CaPo (P63/mmc) / DFT-r2SCAN / D_calc 5.86 g/cm^3 / energy above the convex hull of competing phases 31 meV atom⁻¹ / E_coh 3.74 eV atom⁻¹; vs measured: CaPo (halite type, Fm-3m): density = 6.04 g/cm³
BaSrMgWN4 (P21/m, #11) / DFT-r2SCAN / D_calc 6.26 g/cm^3 / energy above the convex hull of competing phases 5 meV atom⁻¹ / E_coh 5.23 eV atom⁻¹
SbSiSe3 (R-3) / r2SCAN+rVV10 / D_calc 4.86 g/cm^3 / energy above the convex hull of competing phases 24 meV atom⁻¹ / E_coh 3.52 eV atom⁻¹
In8Pb2Sn (C2/m, #12) / DFT-r2SCAN / D_calc 8.00 g/cm^3 / E_coh 2.52 eV atom⁻¹ / electronic density of states at the Fermi level N(EF) 0.45 per eV per atom
Ba2AuO3 (C2/m) / r2SCAN+rVV10 / D_calc 7.80 g/cm^3 / energy above the convex hull of competing phases 26 meV atom⁻¹ / E_coh 4.90 eV atom⁻¹
Ti2GaB2 (P-6m2) / DFT-PBEsol / D_calc 5.33 g/cm^3 / energy above the convex hull of competing phases 14 meV atom⁻¹ / electronic density of states at the Fermi level N(EF) 0.31 per eV per atom
Y3GaTe6 (Cmc21, #36) / DFT-r2SCAN / D_calc 5.59 g/cm^3 / energy above the convex hull of competing phases 58 meV atom⁻¹ / E_coh 4.20 eV atom⁻¹
NiHg (Pm-3m, #221) / DFT-r2SCAN / D_calc 14.30 g/cm^3 / energy above the convex hull of competing phases 234 meV atom⁻¹ / E_coh 2.33 eV atom⁻¹ / electronic density of states at the Fermi level N(EF) 0.58 per eV per atom; vs measured: NiHg (AuCu (L1_0) type, P4/mmm): density = 15.4 g/cm³ (X-ray density, X-ray diffraction)
BiSbPo (P3m1, #156) / r2SCAN+rVV10 / D_calc 8.66 g/cm^3 / energy above the convex hull of competing phases 66 meV atom⁻¹ / E_coh 2.62 eV atom⁻¹ / electronic density of states at the Fermi level N(EF) 0.055 per eV per atom
Cu2Be4SiO8 (P42/mcm) / r2SCAN+U / D_calc 4.11 g/cm^3 / energy above the convex hull of competing phases 79 meV atom⁻¹
Zr2CoNiGeSb (R3m, #160) / DFT-r2SCAN / D_calc 7.73 g/cm^3 / energy above the convex hull of competing phases 14 meV atom⁻¹ / E_coh 5.33 eV atom⁻¹
AgCu2TaS4 (P-42m, #111) / r2SCAN+rVV10 / D_calc 5.07 g/cm^3 / energy above the convex hull of competing phases 8 meV atom⁻¹ / E_coh 4.66 eV atom⁻¹
Ni2Ir2Cu (C2/m, #12) / r2SCAN+rVV10 / D_calc 15.39 g/cm^3 / energy above the convex hull of competing phases 82 meV atom⁻¹ / E_coh 5.76 eV atom⁻¹ / electronic density of states at the Fermi level N(EF) 1.05 per eV per atom
NaPt2Be2 (I4/mmm, #139) / DFT (LDA) / D_calc 9.86 g/cm^3 / energy above the convex hull of competing phases 224 meV atom⁻¹ / electronic density of states at the Fermi level N(EF) 0.33 per eV per atom
GaAlO3 (R-3, #148) / DFT-r2SCAN / D_calc 5.30 g/cm^3 / energy above the convex hull of competing phases 13 meV atom⁻¹ / E_coh 5.68 eV atom⁻¹
NiO (nickelous oxide) (P-3m1, #164) / r2SCAN+U / D_calc 6.14 g/cm^3 / energy above the convex hull of competing phases 204 meV atom⁻¹; vs measured: NiO (halite, Fm-3m): density = 6.85 g/cm³ (calculated from molar volume)
NiPd3O4 (Fmmm) / r2SCAN+U / D_calc 7.56 g/cm^3 / electronic density of states at the Fermi level N(EF) 0.061 per eV per atom
Bi2SeS2 (R-3m, #166) / r2SCAN+rVV10 / D_calc 6.86 g/cm^3 / energy above the convex hull of competing phases 42 meV atom⁻¹ / E_coh 3.20 eV atom⁻¹
Na9Sr(CN2)5(N3) (P4/mmm, #123) / DFT-r2SCAN / D_calc 2.27 g/cm^3 / energy above the convex hull of competing phases 11 meV atom⁻¹ / E_coh 4.56 eV atom⁻¹
Y2TiN3 (P63/mmc, #194) / DFT-r2SCAN / D_calc 5.80 g/cm^3 / energy above the convex hull of competing phases 232 meV atom⁻¹ / E_coh 6.27 eV atom⁻¹ / electronic density of states at the Fermi level N(EF) 0.25 per eV per atom
LuHfN2 (I41/amd, #141) / DFT-PBEsol / D_calc 13.16 g/cm^3 / energy above the convex hull of competing phases 22 meV atom⁻¹ / electronic density of states at the Fermi level N(EF) 0.22 per eV per atom
LiMg2Cu3 (P63/mmc, #194) / DFT-r2SCAN / D_calc 4.73 g/cm^3 / energy above the convex hull of competing phases 0 meV atom⁻¹ / E_coh 2.88 eV atom⁻¹ / electronic density of states at the Fermi level N(EF) 0.28 per eV per atom
TmPdGa2 (Cmcm, #63) / DFT-r2SCAN / D_calc 9.69 g/cm^3 / energy above the convex hull of competing phases -37 meV atom⁻¹ / electronic density of states at the Fermi level N(EF) 0.35 per eV per atom
Cs3CuSnTe4 (P212121, #19) / DFT-r2SCAN / D_calc 4.75 g/cm^3 / energy above the convex hull of competing phases 39 meV atom⁻¹ / E_coh 2.85 eV atom⁻¹